Simulation summary

We ran r2SCAN on the Lu vacancy on Lu/Si-terminated CrB-type LuSi(001) (ideal cut) (remark: not checked against measurements; a lower path may exist; this ideal face wouldn't be stable in equilibrium) and found that its Vineyard prefactor for hopping across [100] is 11 THz and its absolute value of the imaginary vibrational frequency at the transition state, across [100] is 1.2 THz. When Al on Mo's site paired with one Mo vacancy in Al8Mo3 (C2/m) (cell with β = 101°) is calculated with r2SCAN (remark: not checked against measurements; a lower path may exist; uses lower magnetic states in which it wasn't relaxed; an unusually large prefactor, for which the harmonic approximation is untested), the Vineyard prefactor for migration along a is 13000 THz. We ran r2SCAN on the La adatom on the Si-terminated (101) surface of ThSi2-type LaSi2 (bulk-terminated surface) (remark: not checked against measurements; its lowest form is Si vacancy plus Si adatom plus La adatom; a lower path may exist; a lower form of the defect may exist; another, rearranged cut of this plane is lower; this ideal face wouldn't be stable in equilibrium) and found that its Vineyard prefactor for hopping across [010] is 21 THz and its absolute value of the imaginary vibrational frequency at the transition state, across [010] is 0.8 THz. We ran r2SCAN on the Pt adatom on the Pt-terminated (101) surface of I4/mmm Pt2Si (bulk-truncated surface, most stable termination) (remark: not checked against measurements; this ideal face wouldn't be stable in equilibrium) and found that its Vineyard frequency prefactor, hop along [010] is 1.5 THz and its abs(ν‡), imaginary mode at the transition state, along [010] is 1.2 THz. We ran r2SCAN on the Al atom adsorbed on Al-terminated D022-Al3Ti(001) (bulk-truncated surface, most stable termination) (remark: not checked against measurements; uses lower magnetic states in which it wasn't relaxed) and found that its Vineyard prefactor is 4.8 THz and its imaginary-mode frequency magnitude νi at the TS is 1.4 THz. When the Zr-site vacancy at the Al/Zr-terminated surface of the CrB-type ZrAl(001) slab (bulk-terminated surface) is calculated with r2SCAN (remark: not checked against measurements; its lowest form is Al vacancy plus Al on Zr's site; may include the magnetism of the slab's underside; uses lower magnetic states in which it wasn't relaxed; this ideal face wouldn't be stable in equilibrium), the Vineyard frequency prefactor, hop along [100] is 89 THz and the abs(ν‡), imaginary mode at the transition state, along [100] is 2.3 THz. When the Al vacancy on Al/Cu-terminated D513 Cu2Al3(10-10) (bulk-truncated surface, most stable termination) is calculated with r2SCAN (remark: not checked against measurements; its lowest form is Cu vacancy plus Cu on Al's site; a lower form of the defect may exist; this ideal face wouldn't be stable in equilibrium), the Vineyard frequency prefactor, hop along [010] is 60 THz and the abs(ν‡), imaginary mode at the transition state, along [010] is 2.9 THz. We ran r2SCAN on the surface vacancy V_Al on Al-terminated Al3Hf(112) (D0_22 structure) (surface atoms displaced to the lowest-energy structure found in the as-cut cell) (remark: not checked against measurements; its lowest form is Hf vacancy plus Hf on Al's site) and found that its Vineyard prefactor for hopping across [11-1] is 3.6 THz and its absolute value of the imaginary vibrational frequency at the transition state, across [11-1] is 3.3 THz. We ran r2SCAN on the Si vacancy on the Ca-terminated (010) surface of CrB-type CaSi (bulk-truncated surface, most stable termination) (remark: not checked against measurements; uses lower magnetic states in which it wasn't relaxed) and found that its Vineyard prefactor for hopping across [001] is 360 THz and its absolute value of the imaginary vibrational frequency at the transition state, across [001] is 3.6 THz. We ran r2SCAN on the Si adatom on the Y-terminated (010) surface of CrB-type YSi (bulk-truncated surface, most stable termination) (remark: not checked against measurements; this ideal face wouldn't be stable in equilibrium) and found that its Vineyard frequency prefactor, hop along [001] is 9.2 THz and its abs(ν‡), imaginary mode at the transition state, along [001] is 2.5 THz. When the Ni adatom on Ni-terminated δ-Ni2Si(100) (bulk-truncated surface, most stable termination) is calculated with r2SCAN (remark: not checked against measurements; a lower path may exist), the Vineyard prefactor for hopping across [010] is 15 THz and the absolute value of the imaginary vibrational frequency at the transition state, across [010] is 3.1 THz. We ran r2SCAN on the Mo vacancy on Mo/Si-terminated A15 Mo3Si(100) (bulk-truncated surface, most stable termination) (remark: not checked against measurements) and found that its Vineyard attempt frequency (along the slower of two perpendicular surface axes) is 20 THz and its magnitude of the saddle's imaginary frequency (along the slower of two perpendicular surface axes) is 3.0 THz. When the Al adatom on Al-terminated L12 Al3Sc(210) (bulk-truncated surface, most stable termination) is calculated with r2SCAN (remark: not checked against measurements; this ideal face wouldn't be stable in equilibrium), the Vineyard prefactor for hopping across [001] is 32 THz and the absolute value of the imaginary vibrational frequency at the transition state, across [001] is 3.3 THz. We ran r2SCAN on the Si-site vacancy at the Pd/Si-terminated surface of the Fe2P-type Pd2Si(11-21) slab (surface atoms displaced to the lowest-energy structure found in the as-cut cell) (remark: not checked against measurements; the vibrations may not be converged with the k-points; may depend on the cell's size; may not be converged with the cell's size; the crystal distorts easily, so it may depend on the cell; may be far off, as the crystal is nearly unstable) and found that its Vineyard prefactor for hopping across [11-2] is 57 THz. We ran r2SCAN on the Rh vacancy on the Al-terminated (210) surface of CsCl-type RhAl (bulk-truncated surface, most stable termination) (remark: not checked against measurements) and found that its Vineyard frequency prefactor, hop along [001] is 110 THz and its abs(ν‡), imaginary mode at the transition state, along [001] is 2.4 THz. We ran r2SCAN on the Si adatom on a C54 TiSi2(011) slab terminated by Si atoms (top atoms shifted to the lowest form found in the cut's own cell, with a the shortest axis and c the longest) (remark: not checked against measurements; its lowest form is Si vacancy plus 2 × Si adatom; a lower path may exist; this form of the face wouldn't be stable in equilibrium) and found that its Vineyard prefactor for hopping across [-100] is 87 THz and its absolute value of the imaginary vibrational frequency at the transition state, across [-100] is 3.8 THz. We ran r2SCAN on Rh_ads on Si-terminated B20-RhSi(110) (bulk-truncated surface, most stable termination) (remark: not checked against measurements; a lower path may exist; uses lower magnetic states in which it wasn't relaxed) and found that its Vineyard prefactor for hopping across [001] is 7.5 THz and its absolute value of the imaginary vibrational frequency at the transition state, across [001] is 3.2 THz. We ran r2SCAN on the Si adatom on a CsCl-type RuSi(210) surface whose outermost layer is silicon (bulk-truncated surface, most stable termination) (remark: not checked against measurements; this ideal face wouldn't be stable in equilibrium) and found that its Vineyard prefactor for hopping across [001] is 62 THz and its absolute value of the imaginary vibrational frequency at the transition state, across [001] is 3.5 THz. When the Al atom adsorbed on Al-terminated D022-Al3Nb(001) (bulk-truncated surface, most stable termination) is calculated with r2SCAN (remark: not checked against measurements; this ideal face wouldn't be stable in equilibrium), the Vineyard prefactor is 1.8 THz and the imaginary-mode frequency magnitude νi at the TS is 0.3 THz.